DFT results

Q: What does optB88-vdW//rev-vdW-DF2 give for adsorbed H2 on Mo(321) with preadsorbed O at 10.8 atoms/nm² (1.11 nm² cell) (remark: the same calculation in rev-vdW-DF2 missed its lab check on clean surfaces; it may split as it lands; it binds differently on the clean surface)?
A: The change in adsorption energy from the clean surface (positive if weaker) is -0.01 eV.